Simulation summary

compound  space group  functional  remark  result
cubic Ti$_{3}$CrN$_{4}$  Pm-3m, #221  r2SCAN  -  ρ 5.590 g/cm³; mean nearest-neighbor separation 2.106 angstrom; unit cell dimension a 4.212 angstrom; mean bond length at the Ti site for 6-fold coordination 2.106 angstrom; mean bond length at the Cr site for 6-fold coordination 2.106 angstrom
rhombohedral KAgF$_{2}$  R-3m, #166  HSE06  -  ρ 3.370 g/cm³; mean nearest-neighbor separation 2.198 angstrom; unit cell dimension a 3.912 angstrom; unit-cell edge length c 20.63 angstrom; ⟨d$_{NN}$⟩ (K site, 6-fold coordination) 2.654 angstrom
Cd2Mg4S5Se  R3m  HSE06  -  ρ 3.211 g/cm³; mean nearest-neighbor separation 2.474 angstrom; unit cell dimension a 4.101 angstrom; unit-cell edge length c 59.80 angstrom; ⟨d$_{NN}$⟩ (Mg site, 4-fold coordination) 2.484 angstrom
monoclinic C$_{2}$CdN$_{2}$S$_{2}$  P2$_{1}$/c, #14  r²SCAN+D3(BJ)  -  ρ 2.983 g/cm³; mean nearest-neighbor separation 1.465 angstrom; unit cell dimension a 5.580 angstrom; length of lattice vector b 3.774 angstrom; unit-cell edge length c 12.10 angstrom; β (conventional cell) 93.06 °
rhombohedral LaScS$_{2}$  R3m, #160  r2SCAN  -  ρ 4.748 g/cm³; mean nearest-neighbor separation 2.693 angstrom; unit cell dimension a 3.829 angstrom; unit-cell edge length c 20.49 angstrom; ⟨d$_{NN}$⟩ (Sc site, 6-fold coordination) 2.643 angstrom
Ir2Zn3  R-3m  r2SCAN  -  ρ 14.06 g/cm³; mean nearest-neighbor separation 2.580 angstrom; unit cell dimension a 4.207 angstrom; unit-cell edge length c 13.42 angstrom; ⟨d$_{NN}$⟩ (Ir site, 14-fold coordination) 2.787 angstrom
trigonal TiPtSe$_{3}$Te  P3m1, #156  r²SCAN+D3(BJ)  -  ρ 7.323 g/cm³; mean nearest-neighbor separation 2.576 angstrom; unit cell dimension a 3.727 angstrom; unit-cell edge length c 11.45 angstrom; ⟨d$_{NN}$⟩ (Ti site, 6-fold coordination) 2.592 angstrom
tetragonal In$_{3}$B$_{2}$As$_{5}$  I-4m2, #119  r2SCAN  -  ρ 5.622 g/cm³; mean nearest-neighbor separation 2.396 angstrom; unit cell dimension a 3.868 angstrom; unit-cell edge length c 29.25 angstrom; ⟨d$_{NN}$⟩ (In site, 4-fold coordination) 2.576 angstrom
tetragonal ordered Mg$_{0.2}$Hg$_{0.8}$Se  I-4, #82  r2SCAN  -  ρ 7.031 g/cm³; mean nearest-neighbor separation 2.626 angstrom; unit cell dimension a 9.699 angstrom; unit-cell edge length c 6.134 angstrom; ⟨d$_{NN}$⟩ (Mg site, 4-fold coordination) 2.580 angstrom
monoclinic Hf$_{2}$Zr$_{2}$TiCrN$_{6}$  C2, #5  r2SCAN  not the ground state  ρ 9.028 g/cm³; mean nearest-neighbor separation 2.179 angstrom; unit cell dimension a 5.467 angstrom; length of lattice vector b 9.461 angstrom; unit-cell edge length c 5.469 angstrom; β (conventional cell) 109.9 °
Hf2Nb4CN5  P3m1  r2SCAN  -  ρ 10.06 g/cm³; mean nearest-neighbor separation 2.211 angstrom; unit cell dimension a 3.169 angstrom; unit-cell edge length c 15.39 angstrom; ⟨d$_{NN}$⟩ (Nb site, 6-fold coordination) 2.227 angstrom
rhombohedral Ta$_{6}$CN$_{5}$  R32, #155  r2SCAN  -  ρ 14.86 g/cm³; mean nearest-neighbor separation 2.228 angstrom; unit cell dimension a 5.115 angstrom; unit-cell edge length c 17.27 angstrom; ⟨d$_{NN}$⟩ (Ta site, 6-fold coordination) 2.231 angstrom
TaMoSSe3  P3m1  r²SCAN+D3(BJ)  -  ρ 7.324 g/cm³; mean nearest-neighbor separation 2.516 angstrom; unit cell dimension a 3.345 angstrom; unit-cell edge length c 12.78 angstrom; ⟨d$_{NN}$⟩ (Mo site, 6-fold coordination) 2.533 angstrom
monoclinic Y$_{2}$ScAg$_{3}$O$_{6}$  C2/m, #12  r2SCAN  -  ρ 5.719 g/cm³; mean nearest-neighbor separation 2.104 angstrom; unit cell dimension a 5.891 angstrom; length of lattice vector b 10.21 angstrom; unit-cell edge length c 6.506 angstrom; β (conventional cell) 107.6 °
Zn4GeSe5  I4  HSE06  -  ρ 5.811 g/cm³; mean nearest-neighbor separation 2.485 angstrom; unit cell dimension a 8.215 angstrom; unit-cell edge length c 6.173 angstrom; ⟨d$_{NN}$⟩ (Zn site, 6-fold coordination) 2.780 angstrom
cubic Ca$_{2}$ScAuO$_{6}$  Fm-3m, #225  r2SCAN  -  ρ 5.571 g/cm³; mean nearest-neighbor separation 2.125 angstrom; unit cell dimension a 7.929 angstrom; ⟨d$_{NN}$⟩ (Ca site, 12-fold coordination) 2.804 angstrom